{"formula": "Ti3W4", "sg": "No. 42", "xc": "EAM (force field)", "remark": "without LO-TO splitting", "highest zone-center phonon [cm⁻¹]": 282}
{"formula": "Ti2TaZn6", "sg": "No. 191", "xc": "PET-MAD-S 1.6 (machine-learned potential)", "remark": "without LO-TO splitting", "highest zone-center phonon [cm⁻¹]": 257}
{"formula": "MnFe2F8", "sg": "No. 121", "xc": "GGA-PBEsol", "remark": "not the ground state; without LO-TO splitting", "highest zone-center phonon [cm⁻¹]": 459}
{"formula": "ordered Hf0.6Zr0.4S0.2Se1.8", "sg": "No. 8", "xc": "PET-OMat-S+D3(BJ) (machine-learned potential)", "remark": "without LO-TO splitting", "highest zone-center phonon [cm⁻¹]": 291}
{"formula": "Co2PdNi6", "sg": "No. 12", "xc": "GGA-PBEsol", "remark": "without LO-TO splitting", "highest zone-center phonon [cm⁻¹]": 279}
{"formula": "ordered SnS0.2Se0.8", "sg": "No. 139", "xc": "PET-MAD-S 1.6 (machine-learned potential)", "remark": "without LO-TO splitting", "highest zone-center phonon [cm⁻¹]": 175}
{"formula": "MgLa2HfO6", "sg": "No. 148", "xc": "SevenNet-l3i5 (machine-learned potential)", "remark": "without LO-TO splitting", "highest zone-center phonon [cm⁻¹]": 684}
{"formula": "Sc3IrGa5", "sg": "No. 189", "xc": "PET-MAD-S 1.6 (machine-learned potential)", "remark": "without LO-TO splitting", "highest zone-center phonon [cm⁻¹]": 233}
{"formula": "TaGeSb", "sg": "P4/nmm", "xc": "GGA-PBEsol", "remark": "without LO-TO splitting", "highest zone-center phonon [cm⁻¹]": 237}
{"formula": "V5Pt4Ni", "sg": "No. 123", "xc": "GGA-PBEsol", "remark": "without LO-TO splitting", "highest zone-center phonon [cm⁻¹]": 313}
{"formula": "Cs5HF4", "sg": "No. 87", "xc": "PET-MAD-S 1.6 (machine-learned potential)", "remark": "without LO-TO splitting", "highest zone-center phonon [cm⁻¹]": 537}
{"formula": "MgNi2H3", "sg": "No. 64", "xc": "PET-OMat-S (machine-learned potential)", "remark": "without LO-TO splitting", "highest zone-center phonon [cm⁻¹]": 1713}
{"formula": "Zr2TiAl3", "sg": "No. 194", "xc": "GGA-PBEsol", "remark": "without LO-TO splitting", "highest zone-center phonon [cm⁻¹]": 448}
{"formula": "CdSnBi2", "sg": "No. 122", "xc": "GGA-PBEsol", "remark": "without LO-TO splitting", "highest zone-center phonon [cm⁻¹]": 148}
{"formula": "La6Co2Ni", "sg": "P-31m", "xc": "GGA-PBEsol", "remark": "without LO-TO splitting", "highest zone-center phonon [cm⁻¹]": 162}
{"formula": "Mn2Te3", "sg": "P63/mcm", "xc": "MACE-MPA-0 (machine-learned potential)", "remark": "without LO-TO splitting", "highest zone-center phonon [cm⁻¹]": 164}